[r2SCAN+rVV10] ZnFeSe2 (P-4m2) (remark: not the ground state): magnetic moment = 1.00 μB per atom
[DFT-r2SCAN] Ba3TaPb2O9 (P4/mmm): formation energy = -2.41 eV per atom